First-principles data

When FeB-type TiSi in #62 is calculated with r2SCAN, the formation energy is -0.80 eV/atom. Measurements on it find a formation enthalpy of -39.2 kcal/mol (orthorhombic).
We ran r²SCAN+rVV10 on the (001) surface of Cd in I4/mmm (13.1 Å film) (remark: doubtful: it includes the strain energy of another functional's geometry) and found that its surface energy is 1.11 J/m2. When Cd (phase not stated) is measured, the mean surface energy is 0.675 J/m² (563 to 573 K).
We ran LDA on In substituting for Ge (4-fold site) in gamma-Ge3N4 in Fd-3m (1 in 12) (remark: doubtful: it includes the strain energy of another functional's geometry) and found that its substitution energy is 2.39 eV.
We ran PBE on a substitutional oxygen impurity at the hydrogen site (OH) (site 3 of 3) in Li<sub>2</sub>BaSrH<sub>6</sub> (lithium barium strontium hydride) in #123 (8.33% O) and found that its computed widest gap near the Fermi level is 2.114 eV and its computed gap between filled and empty levels is 0.000 eV.
We ran PET-OMAD-S (machine-learned potential) on a neutral hafnium vacancy (VHf) in HfZrC<sub>2</sub> (hafnium zirconium carbide) in #166 (28-atom cell, from the pure elements) and found that its formation energy is 9.47 eV.
When CuPt-ordered AlGaAs<sub>2</sub> (11-20) (6.0 Å film) is calculated with revPBE+D3(BJ) (remark: doubtful: it includes the strain energy of another functional's geometry), the surface energy is 1.09 J/m2.
When the (001) surface of GeSiO4 in P-421m (11.1 Å film) is calculated with PBEsol, the ionization energy is 6.43 eV.
We ran PBEsol on a substitutional lead impurity at the tantalum site (PbTa) in NbTaC<sub>2</sub> (niobium tantalum carbide) in #123 (1 in 8) and found that its density of states within about 0.4 eV of the Fermi level is 0.347 states/eV per atom.
We ran LDA on δ-TiH<sub>2</sub> in #225 and found that its density of states within about 0.2 eV of the Fermi level is 0.582 states/eV per atom and its mean Fermi velocity is 1.915 10⁵ m/s.
When Ga<sub>2</sub>SeS in #186 is calculated with PBE+D3(BJ), the formation energy is -0.64 eV/atom.
We ran optB88-vdW on wolframite-type TaInO<sub>4</sub> (001) (10.4 Å film) and found that its electron affinity is 4.09 eV.
We ran HSE06@PBE on a two-dimensional crystal of PbSnSSe and found that its computed widest gap near the Fermi level is 1.670 eV and its computed gap between filled and empty levels is 1.670 eV.